Computed values

monoclinic Tl2Cu3Br8 (C2/m, No. 12)
functional: r2SCAN+U+rVV10
band centre from the Fermi level (filled shells, Br 4p): -2.79 eV

orthorhombic YMn2GaC (Cmcm, No. 63)
functional: r²SCAN
band centre from the Fermi level (filled shells, Ga 4p): -2.70 eV
electrons per atom (filled shells, C 2p): 3.3
band centre from the Fermi level (filled shells, C 2p): -3.39 eV

monoclinic Rb3NpSn2Te6 (C2/m, No. 12)
functional: r2SCAN+rVV10
band centre from the Fermi level (filled shells, Sn 5s): -5.85 eV
electrons per atom (filled shells, Sn 5p): 1.9
electrons per atom (filled shells, Te 5s): 1.8
band centre from the Fermi level (filled shells, Te 5s): -10.52 eV
electrons per atom (filled shells, Te 5p): 4.6
band centre from the Fermi level (filled shells, Te 5p): -1.93 eV

tetragonal Th5PSe4 (I4/mmm, No. 139)
functional: r2SCAN+rVV10
band centre from the Fermi level (filled shells, Se 4p): -5.12 eV

monoclinic LaAs2P (Pm, No. 6)
functional: r²SCAN
band centre from the Fermi level (filled shells, As 4p): -3.19 eV
electrons per atom (filled shells, P 3p): 3.7
band centre from the Fermi level (filled shells, P 3p): -2.10 eV

tetragonal La4SiAs2 (I-42d, No. 122)
functional: r2SCAN+rVV10
band centre from the Fermi level (filled shells, As 4s): -10.58 eV
electrons per atom (filled shells, As 4p): 3.7
band centre from the Fermi level (filled shells, As 4p): -2.72 eV

rock salt lutetium monotelluride
functional: r2SCAN+rVV10
band centre from the Fermi level (filled shells, Te 5p): -5.11 eV

orthorhombic Ba2BiSnS5 (Cmc21, No. 36)
functional: r2SCAN+rVV10
band centre from the Fermi level (filled shells, Sn 5s): -7.99 eV
electrons per atom (filled shells, Sn 5p): 2.0
electrons per atom (filled shells, S 3p): 5.0
band centre from the Fermi level (filled shells, S 3p): -3.55 eV

skutterudite CeOs4As12
functional: r²SCAN
band centre from the Fermi level (filled shells, As 4s): -11.02 eV
electrons per atom (filled shells, As 4p): 3.3
band centre from the Fermi level (filled shells, As 4p): -3.54 eV

La6GeP2Se3 (C2/m)
functional: r2SCAN+rVV10
band centre from the Fermi level (filled shells, Ge 4p): -1.28 eV
electrons per atom (filled shells, P 3p): 3.8
band centre from the Fermi level (filled shells, P 3p): -2.54 eV
electrons per atom (filled shells, Se 4p): 4.5
band centre from the Fermi level (filled shells, Se 4p): -4.02 eV

monoclinic Sc2Zr4Sn3C3 (C2/c, No. 15)
functional: r²SCAN
band centre from the Fermi level (filled shells, Sn 5p): -2.75 eV
electrons per atom (filled shells, C 2p): 3.3
band centre from the Fermi level (filled shells, C 2p): -3.00 eV

orthorhombic KPtUS3 (Cmcm, No. 63)
functional: r²SCAN
band centre from the Fermi level (filled shells, U 5f): -0.94 eV
electrons per atom (filled shells, S 3p): 4.5
band centre from the Fermi level (filled shells, S 3p): -3.60 eV